DFT results

According to r2SCAN+rVV10 shifted to the HSE06 gap, RbNa3Au2Sb2 (space group Pm) has a refractive index at long wavelengths of 3.31, an electronic permittivity of 10.9, a refractive index at 589 nm of 3.88, a birefringence at long wavelengths of 1.203, a birefringence at 589 nm of 2.574 and an onset of direct absorption at 1 per μm of 1.22 eV.
At the r2SCAN+rVV10 shifted to the HSE06 gap level, GdI4 (space group C2/m) shows a refractive index at long wavelengths of 1.95, an electronic permittivity of 3.81, a refractive index at 589 nm of 2.05, a birefringence at long wavelengths of 0.144, a birefringence at 589 nm of 0.185 and an onset of direct absorption at 1 per μm of 2.38 eV.